DFT results

## adsorbed N atom on the Rh(110) surface, N coverage 1.6 atoms/nm², lowest-energy site
rev-vdW-DF2 results
vibrational frequency of N in the fixed host (lowest of three modes): 174 cm⁻¹
vibrational frequency of N in the fixed host (middle of three modes): 562 cm⁻¹
vibrational frequency of N in the fixed host (highest of three modes): 634 cm⁻¹